crystal; symmetry; functional; remark; E_form [eV/atom]; experiment
tetragonal BaSrTi2O6 (barium strontium titanium oxide); P4/mmm; DFT-PBE; -; -3.12; -
tetragonal LaYAl2O6 (lanthanum yttrium aluminum oxide); I-42m; MACE-MPA-0 (machine-learned potential); -; -3.44; -
rhombohedral BeHgS2 (beryllium mercury sulfide); R3m; revPBE+D3(BJ); -; -0.55; -
RbLiMnF6; Imma; PBE+U; -; -2.79; -
trigonal Ga4Al2P3As3; P3m1; r²SCAN+D3(BJ); doubtful: it includes the strain energy of another functional's geometry; -0.52; -
monoclinic NiPdGeSi; Pm; MACE-MPA-0 (machine-learned potential); -; -0.40; -
tetragonal Co4AgCu3 intermetallic; I4/mmm; r²SCAN+rVV10; doubtful: it includes the strain energy of another functional's geometry; 0.24; -
monoclinic SnMoS4 (tin molybdenum sulfide); Cm; r²SCAN+rVV10; doubtful: it includes the strain energy of another functional's geometry; -0.46; -
monoclinic In2GaAlS6 (indium gallium aluminum sulfide); Cm; MACE-MPA-0 (machine-learned potential); -; -0.66; -
CaCu5-type LaNi5; P6/mmm; r²SCAN+rVV10; doubtful: it includes the strain energy of another functional's geometry; -0.24; formation enthalpy = -158.9 kJ/mol (CaCu5 type)
ZrWO5; I4mm; DFT-r2SCAN; doubtful: it includes the strain energy of another functional's geometry; -2.71; -
NbMoSe2S2; P-6m2; r²SCAN+D3(BJ)-ATM+SOC; doubtful: it includes the strain energy of another functional's geometry; -0.99; -
rhombohedral NiAgCu4Al2 intermetallic; R3m; RPBE; doubtful: it includes the strain energy of another functional's geometry; -0.11; -
rhombohedral CdZnSn2O6 (cadmium zinc tin oxide); R3; r²SCAN+D3(BJ); doubtful: it includes the strain energy of another functional's geometry; -1.72; -
orthorhombic Ca2GaPb intermetallic; Amm2; DFT-PBEsol; -; -0.52; -
hexagonal Al4AsPTe3; P-6m2; PBE+D3(BJ); doubtful: it includes the strain energy of another functional's geometry; 0.17; -
IrNi3Si2; P-3m1; DFT-r2SCAN; doubtful: it includes the strain energy of another functional's geometry; -0.50; -
tetragonal LiTlBr2 (lithium thallium bromide); P4/mmm; LAK; doubtful: it includes the strain energy of another functional's geometry; -1.33; -
monoclinic Ge8SSe7; Pm; LAK; doubtful: it includes the strain energy of another functional's geometry; -0.12; -
cubic BaCdMgTeO6; F-43m; DFT-r2SCAN; -; -1.98; -
rhombohedral In3Al4As3Sb4; R3m; r²SCAN+SOC; doubtful: it includes the strain energy of another functional's geometry; -0.32; -
tetragonal TlCuZrN2 (thallium copper zirconium nitride); P-4m2; DFT (LDA); -; -0.43; -
trigonal LiBSe2; P3m1; DFT (LDA); -; -0.32; -
ZnSnO3; Pnma; SevenNet-l3i5 (machine-learned potential); -; -1.48; -
tetragonal LiNb4O5F; P4/mmm; SCAN; doubtful: it includes the strain energy of another functional's geometry; -2.49; -
HfNbN2; C2/m; PET-OMAD-S (machine-learned potential); -; -1.38; -
rhombohedral Ru3Sn2 intermetallic; R-3m; DFT-PBEsol; -; 0.06; -
orthorhombic Co2NiSi6 (cobalt nickel silicide); Cmcm; DFT-r2SCAN; doubtful: it includes the strain energy of another functional's geometry; -0.43; -
orthorhombic Pt2GeSi; Pmc21; MS2; doubtful: it includes the strain energy of another functional's geometry; -0.50; -
orthorhombic ZrNiB (zirconium nickel boride); Pmmn; DFT-PBE; -; -0.58; -
tetragonal PdTiGe (palladium titanium germanide); P4/nmm; DFT-PBE; -; -0.43; -
rhombohedral Nb3Zr2N5 (niobium zirconium nitride); R-3m; revPBE; doubtful: it includes the strain energy of another functional's geometry; -1.30; -